{"formula": "orthorhombic ordered YZrIr2Al0.5Ga0.5", "sg": "#21", "xc": "PBEsol", "remark": "doubtful: the cell and its end members may not have kept one structure", "mixing energy relative to YZrIr2Al and YZrIr2Ga in the I-4m2 structure [meV per atom]": 0.867}